[DFT (PBEsol)] Ba3Zn2Ge2 (space group Immm, #71): lowest optical phonon at the zone centre (negative if imaginary) = 45.86 cm⁻¹
[PET-OMat-S (machine-learned potential)] Fe2Pt7 (space group P-62m): lowest optical phonon at the zone centre (negative if imaginary) = 62.80 cm⁻¹
[DFT (PBEsol)] CsAg2PS4 (space group I-42m, #121): lowest optical phonon at the zone centre (negative if imaginary) = 27.87 cm⁻¹, mean electronic relative permittivity = 6.328, long-wavelength refractive index (mean over directions) = 2.515
[Stillinger-Weber (force field)] Hg7S2Se2Te3 (space group R3m, #160): lowest optical phonon at the zone centre (negative if imaginary) = 17.50 cm⁻¹